First-principles data

Crystal & Space group & Method & Lattice constant a [angstrom] & b [angstrom] & Cell parameter along the c axis [angstrom] & ρ [g cm⁻³] & Mean nearest-neighbour distance [angstrom] \\
\hline
Hf2PtNi & Amm2 & r²SCAN & 4.154 & 3.333 & 10.08 & 14.53 & 2.689 \\